tetragonal Pt4 Si3 Sr2 Zn1 (P-4m2, No. 115)
functional: r2SCAN
Fermi-level DOS projected onto Sr 4d orbitals (per eV per Sr atom): 0.49
Fermi-level DOS projected onto Pt 5d orbitals (per eV per Pt atom): 0.33
Fermi-level DOS projected onto Zn 3d orbitals (per eV per Zn atom): 0.013
Fermi-level DOS projected onto Si 3p orbitals (per eV per Si atom): 0.59